With PBEsol, we obtain for Al3GaN3P [Amm2] a B0 of 150 GPa.
With HSE06, we obtain for AlHg2AgTe4 [I-42m] an a-axis length of 6.474 Å, a lattice constant c of 12.61 Å, a volumetric mass density of 6.577 g/cm3, an avg. NN distance rNN of 2.709 Å, a minimum first-shell distance around Hg of 2.838 Å and a maximum first-shell bond length around mercury of 2.838 Å.
Calculations on NiCaSi2 [R-3m] with MACE-MPA-0 (machine-learned potential) yield a heat of formation of -0.59 eV per atom.
With PBEsol, we obtain for Fe2SrBaC6 [Fm-3m] a heat of formation of 1.32 eV per atom.
With r²SCAN+rVV10, we obtain for GaFe7 [Fm-3m] a heat of formation of 0.00 eV per atom.
Calculations on La2SH4 [R-3m] with TM yield a harmonic average of the effective mass of holes over crystal directions of 0.354 mₑ.
With SOGGA, we obtain for B-tantalum pentoxide (pressure: 9 GPa) a mean high-frequency relative permittivity of 5.849 and an orientationally averaged refractive index in the long-wavelength limit of 2.418. Measurements on Ta2O5 (phase not stated) at ambient pressure find an electronic permittivity of 4.84 (refractive index squared) and a refractive index of 2.28 (at 400 nm).
With HSE06, we obtain for Ag2Nb [P6/mmm] (pressure: 12 GPa) a lowest optical phonon frequency at Γ (imaginary shown as negative) of 60.30 cm-1.
With vdW-DF2, we obtain for CuRhLa2C [P4/mmm] a volume per atom of 23.5 Å^3/atom.
With LDA, we obtain for Na3KRb2F6 [C2] (remark: doubtful: it includes the strain energy of another functional's geometry) a heat of formation of -2.80 eV per atom.
Calculations on Cd2ZnS3 [Cmc21] with PBEsol yield a volume per atom of 22.7 Å^3/atom.
Calculations on CsRb2KI4 [Cmmm] with LDA yield an electron effective mass of 0.29 mₑ.
With PBEsol, we obtain for GaPtCr4S8 [F-43m] a magnetic moment of 0.78 μB per atom.
With AM05, we obtain for ZnPd3Ag2 [P4/mmm] a DOS within ~0.2 eV of EF of 0.313 states/eV per atom.
Calculations on Ba2O2Te [C2/m] with HISS yield a volume per atom of 25.9 Å^3/atom.
With r2SCAN, we obtain for ordered W0.25Mo0.75 [C2/m] an a-axis length of 5.460 Å, a lattice parameter b of 8.930 Å, a lattice constant c of 3.155 Å, a volumetric mass density of 12.47 g/cm3, an avg. NN distance rNN of 2.730 Å and a mean interatomic distance between tungsten and its 8 nearest neighbouring atoms of 2.733 Å.